{"compound": "Al(CH3CH(CH2)CH3)F2(ad) dissociation to Al(CH3CH(CH2)CH3)F(ad) + F(ad) over RuAl(100) (Al termination)", "method": "r²SCAN+rVV10//rev-vdW-DF2", "remark": "this method puts whole depositions too far uphill", "reaction energy (each species adsorbed separately) [eV]": 1.06}
{"compound": "the reaction Ta(N(CH3)2)5* → Ta(N(CH3)2)4* + N(CH3)2* on Si-terminated TaSi2(10-12)", "method": "RPBE//rev-vdW-DF2", "remark": "this method puts whole depositions too far uphill", "reaction energy (each species adsorbed separately) [eV]": -1.02}
{"compound": "CH2CHC* → CHCHC* + H* on Rh(211)", "method": "RPBE//rev-vdW-DF2", "remark": "not checked against measurements", "reaction energy (each species adsorbed separately) [eV]": -0.21}
{"compound": "the reaction SiBr2CH3* → CH3* + SiBr2* on Si-terminated TiSi(210) (axes b < c < a)", "method": "RPBE//rev-vdW-DF2", "remark": "not checked against measurements", "reaction energy (each species adsorbed separately) [eV]": 0.86}
{"compound": "amorphous Y2Si2O7", "system": "reaction Y-O + H2O → Y-OH + H-O of one molecule with one Y-O bond, at one 2.39 Å bond picked for a low transition state, with the attacked Y bonded to 8 O, and the leaving O to 1 Si and 2 Y at angles of 92° and 112° to the bond", "method": "rev-vdW-DF2 on r²SCAN+rVV10 geometries", "remark": "the same calculation in r2SCAN+rVV10 missed its lab check on reaction energies; a learned potential made the glass; other bonds change too; the search is unsure in glasses with a metal; the molecule falls apart with no barrier", "reaction energy (from the free gas and the empty glass, negative if favourable) [eV]": -1.15}
{"compound": "reaction AlI3* + CuCl* → AlClI3* + Cu* on the Al-terminated θ-CuAl2(001) surface", "method": "rev-vdW-DF2", "remark": "this method puts whole depositions too far uphill; an adsorbate has partly split; the surface itself rearranges", "reaction energy (each species adsorbed separately) [eV]": 0.20}
{"compound": "bare Cu(111) slab", "system": "reaction RuO4 → RuO3* + O* at a full inhibitor layer of ethanol (bound by EtOH → C2H5O* + ½ H2; 4.7 per nm²), less one molecule per cell,, 1.48 nm² cell", "method": "rev-vdW-DF2//r²SCAN+rVV10", "remark": "not checked against measurements; the inhibitors move aside, over an unknown barrier", "reaction energy (from the separated reactants to the adsorbed products) [eV]": -2.55}
{"compound": "Cl-terminated α-cristobalite SiO2(101) (4.9 Cl/nm²)", "system": "reaction SiMe3(NMe2) → SiMe3* + NMe2* (opening one of the surface's Si-O bonds; SiMe3(NMe2) = (dimethylamino)trimethylsilane), 1.63 nm² cell", "method": "optB88-vdW//r²SCAN+rVV10", "remark": "not checked against measurements", "reaction energy (from the separated reactants to the adsorbed products) [eV]": 1.94}
{"compound": "bare Mo(110) slab", "system": "reaction SiMe2(nOct)(NMe2) → SiMe2(nOct)* + NMe2* (SiMe2(nOct)(NMe2) = (dimethylamino)dimethyl(octyl)silane), 1.54 nm² cell", "method": "optB88-vdW//r²SCAN+rVV10", "remark": "not checked against measurements", "reaction energy (from the separated reactants to the adsorbed products, with the surface annealed) [eV]": -2.45}
{"compound": "NH2- and H-passivated Si(100)-(2×1) with one of each on every dimer and the NH2 groups lined up on a single side of the row", "system": "reaction BuSH → SBu* + H* (by S-H scission, opening one of the surface's Si-Si bonds; BuSH = butanethiol), 1.18 nm² cell", "method": "HSE06-D3(BJ)//r²SCAN+rVV10", "remark": "not checked against measurements", "reaction energy (from the separated reactants to the adsorbed products) [eV]": -0.93}
{"compound": "reaction Ru(EtCp)2* + O* → Ru(cyclo[C(CHCH3)CHCHCHCH])(EtCp)* + OH* on Ru(0001)", "method": "optB88-vdW//rev-vdW-DF2", "remark": "this method puts whole depositions too far uphill", "reaction energy (each species adsorbed separately) [eV]": -1.15}
{"compound": "the reaction (Cp)* + O* → cyclo[CCHCHCHCH]* + OH* on Ir(211)", "method": "optB88-vdW//rev-vdW-DF2", "remark": "not checked against measurements", "reaction energy (each species adsorbed separately) [eV]": 0.52}
{"compound": "the reaction Rh(CH2CHCH2)* → Rh(CH2CHCH)* + H* on Al/Rh-terminated RhAl(110)", "method": "RPBE//rev-vdW-DF2", "remark": "this method puts whole depositions too far uphill", "reaction energy (each species adsorbed separately) [eV]": 0.54}
{"compound": "amorphous HfO2 with 6.7 OH/nm²", "system": "reaction O-H* + MoCl5 → O-MoCl4* + HCl at a full inhibitor layer of ethanol (bound by EtOH + OH* → C2H5O* + H2O; 5.9 per nm²), 1.19 nm² cell", "method": "r²SCAN+rVV10", "remark": "not checked against measurements; one patch of a glass that a learned potential made", "reaction energy (from the separated reactants to the separated products) [eV]": -0.45}
{"compound": "reaction MoH2(cyclo[CCHCHCHCH])(Cp)* → MoH2(Cp)* + cyclo[CCHCHCHCH]* on Si-terminated Mo3Si(110)", "method": "r²SCAN+rVV10//rev-vdW-DF2", "remark": "this method puts whole depositions too far uphill", "reaction energy (each species adsorbed separately) [eV]": -0.05}
{"compound": "cyclo[CH(SiI)CHCHCHCH](ads) → Cp(ads) + SiI(ads) on the mixed Ru/Si-terminated (110) surface of CsCl-structured RuSi", "method": "optB88-vdW//rev-vdW-DF2", "remark": "not checked against measurements", "reaction energy (each species adsorbed separately) [eV]": 0.46}
{"compound": "the reaction HF* → F* + H* on Co/Si-terminated CoSi(100)", "method": "r²SCAN+rVV10//rev-vdW-DF2", "remark": "not checked against measurements; the slab's lower magnetic state isn't used", "reaction energy (each species adsorbed separately) [eV]": -1.16}
{"compound": "the reaction W((CH3)3CN)2(N(CH3)2)2* + H* → W((CH3)3CN)2(N(CH3)2)* + HN(CH3)2* on W(110)", "method": "r²SCAN+rVV10//rev-vdW-DF2", "remark": "this method puts whole depositions too far uphill", "reaction energy (each species adsorbed separately) [eV]": -0.24}
{"compound": "SiF2I* dissociation to SiFI* + F* over the hexagonal MoSi2(10-11) surface with Si termination", "method": "RPBE//rev-vdW-DF2", "remark": "not checked against measurements; the surface itself rearranges", "reaction energy (each species adsorbed separately) [eV]": 0.02}
{"compound": "bare Pt(111) slab", "system": "reaction HfCp2Me2 → Hf(C5H5)2Me* + Me* (HfCp2Me2 = bis(cyclopentadienyl)dimethylhafnium), 1.07 nm² cell", "method": "rev-vdW-DF2//r²SCAN+rVV10", "remark": "not checked against measurements; its electronic state is in doubt", "reaction energy (from the separated reactants to the adsorbed products) [eV]": -2.67}
{"compound": "model ruthenium native oxide, disordered RuO2 on Ru(0001), OH density 3.8 per nm²", "system": "reaction BuSH → SBu* + H* (by S-H scission; BuSH = butanethiol), 1.57 nm² cell", "method": "RPBE//r²SCAN+rVV10", "remark": "not checked against measurements; its electronic state is in doubt; one patch of a glass that a learned potential made", "reaction energy (from the separated reactants to the adsorbed products) [eV]": 0.07}
{"compound": "reaction Rh(Me-amd)(CO)* → Rh(CO)* + Me-amd* on Si-terminated MnP-type RhSi(011) (axes b < a < c)", "system": "Me-amd: N,N'-dimethylacetamidinate", "method": "optB88-vdW//rev-vdW-DF2", "remark": "this method puts whole depositions too far uphill", "reaction energy (each species adsorbed separately) [eV]": -0.02}
{"compound": "amorphous Al2O3 with 7.2 OH per nm²", "system": "reaction [C5H7O2]* + Mo(C6H6)2 → [C5H7O2]Mo(C6H6)* + C6H6 at a full inhibitor layer of acetylacetone (enol) (bound by Hacac + OH* → C5H7O2* + H2O; 3.6 per nm²), less one molecule per cell,, 1.11 nm² cell", "method": "optB88-vdW//r²SCAN+rVV10", "remark": "not checked against measurements; a structure isn't fully relaxed; one patch of a glass that a learned potential made; the slab has a lower form", "reaction energy (from the separated reactants to the adsorbed products) [eV]": 0.22, "reaction energy (from the separated reactants to the separated products) [eV]": 0.65}
{"compound": "amorphous Ta2O5 with 4.7 OH/nm²", "system": "reaction O-H* + Ru(acac)3 → O-Ru(acac)2* + Hacac (Ru(acac)3 = tris(acetylacetonato)ruthenium), 1.27 nm² cell", "method": "rev-vdW-DF2//r²SCAN+rVV10", "remark": "not checked against measurements; one patch of a glass that a learned potential made; the slab has a lower form", "reaction energy (from the separated reactants to the adsorbed products) [eV]": -1.28, "reaction energy (from the separated reactants to the separated products) [eV]": 0.29, "desorption energy of the gaseous product [eV]": 1.58}
{"compound": "amorphous Si3N4 surface with 4.3 NH2 nm⁻² and 4.3 NH nm⁻²", "system": "reaction N-H* + Hf(MeCp)2Me2 → N-Hf(MeCp)2Me* + CH4 (Hf(MeCp)2Me2 = dimethylbis(methylcyclopentadienyl)hafnium), 2.33 nm² cell", "method": "ωB97M-V//r²SCAN+rVV10", "remark": "not checked against measurements; its edge-sharing tetrahedra may be unusually reactive; one patch of a glass that a learned potential made; the slab has a lower form", "reaction energy (from the separated reactants to the adsorbed products) [eV]": -2.35, "reaction energy (from the separated reactants to the separated products) [eV]": -2.13, "desorption energy of the gaseous product [eV]": 0.22}
{"compound": "reaction Al(CH3CH(CH2)CH3)(iPr-amd)* → Al(iPr-amd)* + CH3CH(CH2)CH3* on Al/Ni-terminated NiAl(110)", "system": "iPr-amd: N,N'-diisopropylacetamidinate", "method": "rev-vdW-DF2", "remark": "this method puts whole depositions too far uphill", "reaction energy (each species adsorbed separately) [eV]": 0.42}
{"compound": "elementary step WBr5* + SiI3* → WBr4* + SiBrI3* on Si-terminated tetragonal WSi2(112)", "method": "rev-vdW-DF2", "remark": "this method puts whole depositions too far uphill; the surface itself rearranges; an adsorbate has partly split", "reaction energy (each species adsorbed separately) [eV]": -0.29}
{"compound": "reaction SiOCH(CH2N(CH3)2)(CH3)* → dmap* + Si* on Ni/Si-terminated NiSi(010) (axes b < a < c)", "system": "dmap: 1-dimethylamino-2-propoxide", "method": "optB88-vdW//rev-vdW-DF2", "remark": "not checked against measurements", "reaction energy (each species adsorbed separately) [eV]": -0.25}
{"compound": "Cu2O(100) with 5.6 bridging OH per nm² (a model of copper's native oxide)", "system": "reaction O-H* + Ru(dmpd)2 → O-Ru(dmpd)* + Hdmpd (Ru(dmpd)2 = bis(2,4-dimethylpentadienyl)ruthenium), 1.43 nm² cell", "method": "r²SCAN+rVV10", "remark": "not checked against measurements", "reaction energy (from the separated reactants to the adsorbed products) [eV]": -0.56, "reaction energy (from the separated reactants to the separated products) [eV]": 0.52, "desorption energy of the gaseous product [eV]": 1.07}
{"compound": "TiI(a) → Ti(a) + I(a) on the Si-terminated (111) face of the C54 polymorph of TiSi2", "method": "RPBE//rev-vdW-DF2", "remark": "this method puts whole depositions too far uphill", "reaction energy (each species adsorbed separately) [eV]": 0.96}
{"compound": "CH3NCH(a) → CH2NCH(a) + H(a) on HfN(100)-Hf/N", "method": "r²SCAN+rVV10//rev-vdW-DF2", "remark": "not checked against measurements; the program warned about an electronic state", "reaction energy (each species adsorbed separately) [eV]": 0.29}
{"compound": "the reaction SiFI3* → SiI3* + F* on Si-terminated CoSi2(111)", "method": "r²SCAN+rVV10//rev-vdW-DF2", "remark": "not checked against measurements", "reaction energy (each species adsorbed separately) [eV]": -0.92}